compound; space group; system; theory; remark; result
a-InZnO (In:Zn = 1:5); -; "Zn atom (bonded to 5 O; 3.31 Å from the defect) at interstitial H (charge -1; as H on metal; nearest metals Zn at 1.6 Å, Zn at 1.7 Å, Zn at 2.4 Å, Zn at 2.6 Å and Zn at 3.1 Å)"; LAK on r²SCAN geometries; "such values missed their lab check; a learned potential made the glass; usually not the lowest form at this charge"; ⁶⁷Zn C_Q 22.8 MHz
W_Cu defect 1.2 Å below the Cu(110) surface; -; -; RPBE on rescaled rev-vdW-DF2 geometries; the same calculation in rev-vdW-DF2 missed its lab check on pure metals; "substitution energy of W for Cu relative to bulk W and bulk Cu 2.14 eV; energy change on moving the impurity to this site from an equivalent site 3.7 Å below the surface 0.06 eV"
adsorbed CCH₂CH₂C on Ir(211) with preadsorbed O at 3.7 atoms/nm²; -; 1.09 nm² cell; optB88-vdW//rev-vdW-DF2; the same calculation in rev-vdW-DF2 missed its lab check on clean surfaces; "formation energy relative to CH₄(g) and H₂(g) 3.30 eV; coverage-induced change in adsorption energy from the clean surface (positive if weaker) 0.66 eV"
CH₃CCHC(CH₂)O* + O* → CH₂CCHC(CH₂)O* + OH* step on the (110) surface of Mo; -; -; harmonic transition-state theory on RPBE//rev-vdW-DF2; -; "log10(kf/s⁻¹) at 200 °C, per site at unit coverages -2.7; log10(kf/s⁻¹) at 300 °C, per site at unit coverages 0.0; log10(kf/s⁻¹) at 400 °C, per site at unit coverages 1.9; log10 of the site-normalized backward rate constant in s⁻¹ at unit coverages, 300 °C 8.6"
transition state of the gas-phase ligand exchange Si(CH3)3(N(CH3)2) + Si2H6 → SiH(CH3)2(N(CH3)2) + CH3SiH2SiH3; -; singlet path; ωB97X-D3(BJ); -; "Si-C distance (forming bond) 2.12 Å; Mayer bond order of the developing silicon–carbon bond 0.64"
NH₃(a) + I(a) → NH₂(a) + HI(a) step at the silicon-terminated (011) plane of the MnP-type phase of RhSi (indexed with b < a < c); -; -; r²SCAN+rVV10//rev-vdW-DF2; not checked against measurements; ΔEr (each adsorbed species calculated separately) 1.31 eV
H₂O* dissociation to OH* and H* on the Ru(0001) surface with 1.9 preadsorbed EtCp ligands per nm²; -; 1.59 nm² cell; optB88-vdW//rev-vdW-DF2; "the same calculation in rev-vdW-DF2 missed its lab check on clean surfaces' barriers; the clean surface's cell may differ in width"; transition-state energy relative to that on the clean surface, both referenced to the gas phase -0.10 eV
cleavage of free Te(SH)₂⁺ into Te(SH) and SH with the charge remaining on Te(SH); -; -; ωB97M-V//ωB97X-D3(BJ); "not checked against measurements; a ground state's spin is unsure"; dissociation energy at 0 K 2.37 eV
α-quartz SiO2; P3221; Sn on Si's site next to interstitial O, charge +1, spin 1/2, about C1 symmetry, nucleus: Si with 4 O at 1.60 to 1.62 Å, 3.5 Å from the atom with the most spin; r²SCAN on HSE06 geometries; the isotropic part lacks core polarization; "isotropic hyperfine interaction with the ²⁹Si nucleus 0.95 MHz; anisotropic ²⁹Si hyperfine constant b (A∥ = a + 2b) -0.30 MHz"
β-Si3N4(0001) with 6.0 NH2 and 6.0 NH per nm²; -; "surface N atom (bonded to 2 H and Si, and to Hf of the adsorbate; 0.2 Å above the adsorbate-free surface's top heavy atom) beside the adsorbed product of the step N-H* + Hf(NEtMe)4 → N-Hf(NEtMe)3* + HNEtMe, coverage 0.67 per nm²"; HSE06 ΔSCF on r²SCAN+rVV10 geometries; "its lab check passed, but had no case like this; the product may have lower forms"; "binding energy Eb of the nitrogen 1s level with respect to the vacuum level of the surface without adsorbates (calibrated to one measured line) 402.62 eV; N 1s core-level shift with respect to the substrate line 2.18 eV"
a-InGaZnO₄; -; "O atom (bonded to 1 In and 3 Zn; 3.00 Å from the defect) at interstitial H (charge -1; as a hydroxyl; nearest metals Ga at 2.7 Å, In at 2.8 Å, In at 2.8 Å, Zn at 2.9 Å and In at 2.9 Å)"; HSE06 on r²SCAN geometries; "such values missed their lab check; a learned potential made the glass; it may ionize in a larger cell; metals trap two of the electrons, and in HSE06 such forms are almost never as stable as charge +1"; oxygen-17 quadrupolar coupling C_Q 1.24 MHz
amorphous In-Ga-Zn-O (In:Ga:Zn = 4:2:3); -; "Zn atom (bonded to 4 O; 2.66 Å from the defect) at interstitial H (charge -1; as a hydroxyl; nearest metals Zn at 2.7 Å, Ga at 2.7 Å, Zn at 2.7 Å, In at 2.8 Å and In at 3.0 Å)"; DFT-r2SCAN; "such values missed their lab check; a learned potential made the glass; metals trap two of the electrons, and in HSE06 such forms are almost never as stable as charge +1; includes a lasting rearrangement of the glass"; "⁶⁷Zn C_Q 25.6 MHz; η (EFG) 0.34"
aqueous-phase scission by H₃PO₄ of the Ga–O linkage in the [Ga(OH)₃–OSi(OH)₃]⁻ cluster representing a silicate of gallium; -; 3 further explicit waters, etchant at 1 mol/L, a path on which the metal first binds the new group; PBE0-D3(BJ)/SMD//B3LYP-D4; "this method missed its lab check; no saddle was found, so a constrained structure stands in for it; includes the metal's uptake of water; the metal may hold too few waters; forms with a further bridge, which can be much lower, were left out"; G(TS3, Ga-O breaking) − ΣG(isolated reactants) at 25 °C -16.9 kJ mol⁻¹
one Zn atom on free-standing graphene with a 555-777 divacancy; -; -; r²SCAN+rVV10; not checked against measurements; cross-layer diffusion barrier starting at the landing site 4.66 eV
lone rhodium adatom at an A step on Rh(111) whose edge has tin in every second site; -; -; DFT-PBEsol; the added element's arrangement is assumed; "closest Rh contact distance at the base of the step 2.52 Å; q_Bader at the step foot -0.10 e; unsigned Hirshfeld atomic spin moment at the foot of the step 0.00 μB"
monoclinic HfO2; P21/c; Mg on Hf's site next to a vacancy of O, charge -1, spin 1/2, on the O site with 3 Hf at a mean 2.08 Å, about C1 symmetry, nucleus: O with 2 Hf at 1.99 to 2.01 Å and 1 Mg at 2.11 Å, 3.63 Å from the atom with the most spin; PBEsol on HSE06 geometries; -; "isotropic ¹⁷O hyperfine constant A_iso -12.7 MHz; anisotropic ¹⁷O hyperfine coupling constant b (A∥ = a + 2b) -1.91 MHz; electric quadrupole interaction constant eQV_zz/h of O-17 0.93 MHz; spin-up minus spin-down electron count in the atom's Voronoi cell 0.031 electrons"